| formula | symmetry | system | theory | remark | result |
|---|---|---|---|---|---|
| Zr3Si3N8 | R3, no. 146 | -1.2% biaxial strain in the (0001) plane | PBEsol | - | atomic volume 11.4 Å3/atom |
| Ti2LaKO6 | Amm2, no. 38 | - | GW (G0W0@PBEsol) | - | calculated VBM–CBM gap 3.63 eV |
| lanthanum disilicate | Cmc2_1, no. 36 | - | PBEsol | - | electron effective mass 0.96 m_e |
| SnCd2S2Se | Imm2, no. 44 | on the lattice of Zn2SnS2Se | LDA | - | calculated VBM–CBM gap 0.00 eV |
| Ga5BN3P3 | Cm, no. 8 | - | MACE-MPA-0 (machine-learned potential) | - | atomic volume 14.5 Å3/atom |
| L12 Ni3Pt | Pm-3m, no. 221 | - | PBEsol | doubtful | electronic DOS in a window of about ±0.2 eV centered on the Fermi energy 1.683 states/eV per atom; mean Fermi speed 2.320 10⁵ m/s |
| SnSi9 | I-4 | - | PBE | - | reciprocal of the direction-averaged inverse hole effective mass 0.208 m_e |
| ordered BaHf0.5Zr0.5O3 | P4/mmm, no. 123 | -0.5% uniaxial strain along [110] | WC | - | calculated VBM–CBM gap 3.27 eV |